First-principles data

DFT (r2SCAN) gives CaAu2GaAl in P4/nmm an Au 5d PDOS per atom integrated over occupied states of 9.6, a centroid of the occupied Au 5d PDOS (EF = 0) of -5.34 eV, a Ga 4s PDOS per atom integrated over occupied states of 1.5, a centroid of the occupied Ga 4s PDOS (EF = 0) of -6.56 eV, a Ga 4p PDOS per atom integrated over occupied states of 2.7 and a centroid of the occupied Ga 4p PDOS (EF = 0) of -3.11 eV.

DFT (r2SCAN) predicts that Na6SnO5 in I4mm has a Sn 5s PDOS per atom integrated over occupied states of 0.7, a tin 5s band centre (filled states only, valence band top at zero) of -5.39 eV, a Sn 5p PDOS per atom integrated over occupied states of 1.0, a tin 5p band centre (filled states only, valence band top at zero) of -2.82 eV, an O 2p PDOS per atom integrated over occupied states of 5.3 and an oxygen 2p band centre (filled states only, valence band top at zero) of -1.33 eV.

DFT (r2SCAN) gives CaLa3Ru in Cm a La 5d PDOS per atom integrated over occupied states of 2.2, a centroid of the occupied La 5d PDOS (EF = 0) of -1.54 eV, a La 4f PDOS per atom integrated over occupied states of 0.2, a centroid of the occupied La 4f PDOS (EF = 0) of -1.77 eV, a Ru 4d PDOS per atom integrated over occupied states of 7.4 and a centroid of the occupied Ru 4d PDOS (EF = 0) of -2.55 eV.

DFT (r2SCAN) predicts that MgNi2RhC in P4/mmm has a Ni 3d PDOS per atom integrated over occupied states of 8.8, a centroid of the occupied Ni 3d PDOS (EF = 0) of -2.17 eV, a Rh 4d PDOS per atom integrated over occupied states of 8.3, a centroid of the occupied Rh 4d PDOS (EF = 0) of -3.25 eV, a C 2p PDOS per atom integrated over occupied states of 3.5 and a centroid of the occupied C 2p PDOS (EF = 0) of -5.94 eV.

r2SCAN+U gives K2FeP2O7 in P-42_1m an O 2p PDOS per atom integrated over occupied states of 5.1 and an oxygen 2p band centre (filled states only, valence band top at zero) of -4.29 eV.

DFT (r2SCAN) gives Ba3AuZn3 in C2/m a Ba 5p PDOS per atom integrated over occupied states of 6.0, a centroid of the occupied Ba 5p PDOS (EF = 0) of -14.28 eV, an Au 5d PDOS per atom integrated over occupied states of 9.8, a centroid of the occupied Au 5d PDOS (EF = 0) of -4.77 eV, a Zn 3d PDOS per atom integrated over occupied states of 10 and a centroid of the occupied Zn 3d PDOS (EF = 0) of -7.40 eV.

DFT (r2SCAN) gives MgZn2O3 in Immm a Zn 3d PDOS per atom integrated over occupied states of 9.9, a zinc 3d band centre (filled states only, valence band top at zero) of -4.77 eV, an O 2p PDOS per atom integrated over occupied states of 5.4 and an oxygen 2p band centre (filled states only, valence band top at zero) of -2.92 eV.

r2SCAN+U predicts that CaNiF4 in C2/c has a Ni 3d PDOS per atom integrated over occupied states of 8.1, a nickel 3d band centre (filled states only, valence band top at zero) of -1.77 eV, a F 2p PDOS per atom integrated over occupied states of 5.8 and a fluorine 2p band centre (filled states only, valence band top at zero) of -2.68 eV.

DFT (r2SCAN) predicts that MnRhGa2 in P4/mmm has a Mn 3d PDOS per atom integrated over occupied states of 5.8, a centroid of the occupied Mn 3d PDOS (EF = 0) of -2.40 eV, a Rh 4d PDOS per atom integrated over occupied states of 8.4, a centroid of the occupied Rh 4d PDOS (EF = 0) of -2.88 eV, a Ga 4s PDOS per atom integrated over occupied states of 1.1 and a centroid of the occupied Ga 4s PDOS (EF = 0) of -7.61 eV.

DFT (r2SCAN) gives PtCu4Au4 in I4/mmm a Pt 5d PDOS per atom integrated over occupied states of 9.3, a centroid of the occupied Pt 5d PDOS (EF = 0) of -2.90 eV, a Cu 3d PDOS per atom integrated over occupied states of 9.8, a centroid of the occupied Cu 3d PDOS (EF = 0) of -2.38 eV, an Au 5d PDOS per atom integrated over occupied states of 9.7 and a centroid of the occupied Au 5d PDOS (EF = 0) of -4.66 eV.

r2SCAN+rVV10 gives La6Os2PtBr3 in C2/m a Pt 5d PDOS per atom integrated over occupied states of 8.9, a centroid of the occupied Pt 5d PDOS (EF = 0) of -3.65 eV, a Br 4p PDOS per atom integrated over occupied states of 5.4 and a centroid of the occupied Br 4p PDOS (EF = 0) of -5.45 eV.

DFT (r2SCAN) gives Ti3BBi in Cmcm a Bi 6p PDOS per atom integrated over occupied states of 3.7 and a centroid of the occupied Bi 6p PDOS (EF = 0) of -3.58 eV.

r2SCAN+rVV10 predicts that CaY5As6 in C2/m has an Y 4d PDOS per atom integrated over occupied states of 1.9, an As 4s PDOS per atom integrated over occupied states of 1.6, a centroid of the occupied As 4s PDOS (EF = 0) of -9.67 eV, an As 4p PDOS per atom integrated over occupied states of 4.1 and a centroid of the occupied As 4p PDOS (EF = 0) of -1.55 eV.

r2SCAN+rVV10 gives C6H18CoHgN4S5Sb2 in P-1 a N 2p PDOS per atom integrated over occupied states of 3.9, a nitrogen 2p band centre (filled states only, valence band top at zero) of -6.23 eV, a H 1s PDOS per atom integrated over occupied states of 0.6, a hydrogen 1s band centre (filled states only, valence band top at zero) of -6.62 eV, a Hg 5d PDOS per atom integrated over occupied states of 9.9 and a mercury 5d band centre (filled states only, valence band top at zero) of -6.40 eV.

DFT (r2SCAN) predicts that Sr2GaIrO6 in P21/c has an O 2p PDOS per atom integrated over occupied states of 5.1 and an oxygen 2p band centre (filled states only, valence band top at zero) of -3.62 eV.

r2SCAN+rVV10 gives Cs2KNaTe2 in Ibam a Te 5p PDOS per atom integrated over occupied states of 5.3 and a tellurium 5p band centre (filled states only, valence band top at zero) of -0.47 eV.

DFT (r2SCAN) gives ZnGaCr4Se8 in F-43m a Zn 3d PDOS per atom integrated over occupied states of 10, a centroid of the occupied Zn 3d PDOS (EF = 0) of -7.89 eV, a Ga 4s PDOS per atom integrated over occupied states of 1.1, a centroid of the occupied Ga 4s PDOS (EF = 0) of -7.98 eV, a Ga 4p PDOS per atom integrated over occupied states of 1.6 and a Cr 3d PDOS per atom integrated over occupied states of 4.7.

r2SCAN+rVV10 predicts that C11H12N2O2 in P2_1 has a C 2p PDOS per atom integrated over occupied states of 2.7, a carbon 2p band centre (filled states only, valence band top at zero) of -5.00 eV, a H 1s PDOS per atom integrated over occupied states of 0.7, a hydrogen 1s band centre (filled states only, valence band top at zero) of -5.92 eV, an O 2p PDOS per atom integrated over occupied states of 4.7 and an oxygen 2p band centre (filled states only, valence band top at zero) of -3.35 eV.

r2SCAN+rVV10 predicts that C16H12CuN4O4 in C2/c has a N 2p PDOS per atom integrated over occupied states of 3.5, a nitrogen 2p band centre (filled states only, valence band top at zero) of -6.10 eV, a H 1s PDOS per atom integrated over occupied states of 0.6 and a hydrogen 1s band centre (filled states only, valence band top at zero) of -6.97 eV.

r2SCAN+rVV10 predicts that C5H10N7NaO2 in P-1 has a C 2p PDOS per atom integrated over occupied states of 2.7, a carbon 2p band centre (filled states only, valence band top at zero) of -4.69 eV, an O 2p PDOS per atom integrated over occupied states of 5.1, an oxygen 2p band centre (filled states only, valence band top at zero) of -2.77 eV, a N 2p PDOS per atom integrated over occupied states of 3.4 and a nitrogen 2p band centre (filled states only, valence band top at zero) of -3.28 eV.

DFT (r2SCAN) gives SrBi2O3(TeO3) in R3 a Te 5p PDOS per atom integrated over occupied states of 1.9, a tellurium 5p band centre (filled states only, valence band top at zero) of -4.63 eV, an O 2p PDOS per atom integrated over occupied states of 5.1 and an oxygen 2p band centre (filled states only, valence band top at zero) of -2.64 eV.

DFT (r2SCAN) predicts that ordered NiGa0.75Al0.25 in R3 has an Al 3p PDOS per atom integrated over occupied states of 2.3 and a centroid of the occupied Al 3p PDOS (EF = 0) of -4.25 eV.

DFT (r2SCAN) gives Ba2AgAl3 in Cm a Ba 5p PDOS per atom integrated over occupied states of 6.0, a centroid of the occupied Ba 5p PDOS (EF = 0) of -14.01 eV, an Ag 4d PDOS per atom integrated over occupied states of 9.8, a centroid of the occupied Ag 4d PDOS (EF = 0) of -5.15 eV, an Al 3p PDOS per atom integrated over occupied states of 2.7 and a centroid of the occupied Al 3p PDOS (EF = 0) of -2.05 eV.

DFT (r2SCAN) predicts that K6Na14ZnTl18 in Pm-3 has a K 3p PDOS per atom integrated over occupied states of 6.0, a potassium 3p band centre (filled states only, valence band top at zero) of -15.60 eV, a Zn 3d PDOS per atom integrated over occupied states of 10, a zinc 3d band centre (filled states only, valence band top at zero) of -7.38 eV, a Tl 6s PDOS per atom integrated over occupied states of 1.5 and a thallium 6s band centre (filled states only, valence band top at zero) of -5.96 eV.

DFT (r2SCAN) predicts that La2PdAu4Ga3 in P-4m2 has an Au 5d PDOS per atom integrated over occupied states of 9.5, a centroid of the occupied Au 5d PDOS (EF = 0) of -5.10 eV, a Ga 4s PDOS per atom integrated over occupied states of 1.3, a centroid of the occupied Ga 4s PDOS (EF = 0) of -6.59 eV, a Ga 4p PDOS per atom integrated over occupied states of 2.4 and a centroid of the occupied Ga 4p PDOS (EF = 0) of -3.05 eV.

DFT (r2SCAN) gives Eu2AgGa7 in P-4m2 a Eu 5d PDOS per atom integrated over occupied states of 1.7, a centroid of the occupied Eu 5d PDOS (EF = 0) of -3.16 eV, a Eu 4f PDOS per atom integrated over occupied states of 6.8, a centroid of the occupied Eu 4f PDOS (EF = 0) of -0.37 eV, an Ag 4d PDOS per atom integrated over occupied states of 9.7 and a centroid of the occupied Ag 4d PDOS (EF = 0) of -5.33 eV.

DFT (r2SCAN) predicts that Rh5PdGa6 in Immm has a Rh 4d PDOS per atom integrated over occupied states of 8.4, a centroid of the occupied Rh 4d PDOS (EF = 0) of -3.16 eV, a Pd 4d PDOS per atom integrated over occupied states of 9.3, a centroid of the occupied Pd 4d PDOS (EF = 0) of -4.13 eV, a Ga 4s PDOS per atom integrated over occupied states of 1.0 and a centroid of the occupied Ga 4s PDOS (EF = 0) of -8.20 eV.

DFT (r2SCAN) predicts that Ba2RhIn2 in C2/m has an In 5p PDOS per atom integrated over occupied states of 2.4 and a centroid of the occupied In 5p PDOS (EF = 0) of -1.70 eV.

r2SCAN+rVV10 gives La6SbSe2S3 in C2/m a La 5d PDOS per atom integrated over occupied states of 2.1, a La 4f PDOS per atom integrated over occupied states of 0.2, a centroid of the occupied La 4f PDOS (EF = 0) of -2.30 eV, a Sb 5s PDOS per atom integrated over occupied states of 1.4, a centroid of the occupied Sb 5s PDOS (EF = 0) of -9.24 eV and a Sb 5p PDOS per atom integrated over occupied states of 3.6.

r2SCAN+rVV10 gives PdTh2Se4 in Fdd2 a Pd 4d PDOS per atom integrated over occupied states of 9.2, a palladium 4d band centre (filled states only, valence band top at zero) of -2.01 eV, a Th 6d PDOS per atom integrated over occupied states of 2.3, a Th 5f PDOS per atom integrated over occupied states of 0.6, a thorium 5f band centre (filled states only, valence band top at zero) of -1.91 eV and a Se 4p PDOS per atom integrated over occupied states of 4.4.

DFT (r2SCAN) predicts that La2Y2Ru in C2/m has a La 5d PDOS per atom integrated over occupied states of 2.3, a centroid of the occupied La 5d PDOS (EF = 0) of -1.56 eV, a La 4f PDOS per atom integrated over occupied states of 0.2, a centroid of the occupied La 4f PDOS (EF = 0) of -1.60 eV, an Y 4d PDOS per atom integrated over occupied states of 1.8 and a centroid of the occupied Y 4d PDOS (EF = 0) of -1.29 eV.

DFT (r2SCAN) predicts that Y2RhGa6 in P-3m1 has an Y 4d PDOS per atom integrated over occupied states of 2.1, a centroid of the occupied Y 4d PDOS (EF = 0) of -2.54 eV, a Rh 4d PDOS per atom integrated over occupied states of 8.4, a centroid of the occupied Rh 4d PDOS (EF = 0) of -2.63 eV, a Ga 4s PDOS per atom integrated over occupied states of 1.0 and a centroid of the occupied Ga 4s PDOS (EF = 0) of -6.58 eV.